| compound | system | functional | remark | result |
|---|---|---|---|---|
| OSG (SiCOH) with a Si-CH₂-Si to Si-O-Si ratio of 1:3 (Si₃₂C₁₆O₄₈H₃₂ cell) | reaction Si-O + HBr → Si-Br + H-O of one molecule with one Si-O bond, at the bond with the lowest transition state found | r2SCAN+rVV10 | barely checked against measurements; the glass is a bond-switching model; probably about 0.2 eV too low, to judge by coupled cluster on molecules; the attacked bond doesn't fully break | activation barrier (from the molecule's lowest state beside the bond) 1.06 eV |
| dried amorphous SiO₂ surface exposing strained Si sites (free OH density 1.4 nm⁻²) | reaction GeCl4 → GeCl3* + Cl*, 1.45 nm² cell | r2SCAN+rVV10 | this method missed its lab check on barriers; one patch of a glass that a learned potential made; the slab has a lower form | activation barrier (from the adsorbed state) 0.48 eV; transition-state energy (relative to the separated reactants) -0.09 eV |
| Ru(0001) with O adatoms occupying 25% of the hcp hollow sites in a (2×2) array | reaction Ru(dmbd)(CO)3 → Ru(dmbd)(CO)2* + CO* (Ru(dmbd)(CO)3 = tricarbonyl(2,3-dimethylbutadiene)ruthenium), 1.01 nm² cell | rev-vdW-DF2//r2SCAN+rVV10 | r2SCAN+rVV10 missed its lab check on barriers | activation barrier (from the adsorbed state) 0.36 eV; transition-state energy (relative to the separated reactants) -2.73 eV |
| otherwise clean Si(001)-2×1 | reaction SiHCl2* → SiHCl* + Cl* (decomposition of an adsorbed fragment; the group's Cl moves to a surface Si atom that is three or more bonds from its site, and its Si atom bonds to a surface Si atom that is two bonds from its site) at the two atoms of one dimer (Si-SiHCl2 and Si-H), 2.36 nm² cell | HSE06-D3(BJ)//r2SCAN+rVV10 | r2SCAN+rVV10 missed its lab check on barriers; a state with two lone dangling bonds may have a lower, spin-polarized form | activation barrier (from the start of the path) 0.71 eV; reverse barrier 1.26 eV; overall barrier (largest rise from any state to a later one) 0.71 eV |